[MACE-MPA-0 (machine-learned potential)] A15 Mo3Ir, at a pressure of 7.5 GPa (remark: without LO-TO splitting): highest phonon wavenumber at q = 0 (without LO–TO splitting) = 201 cm-1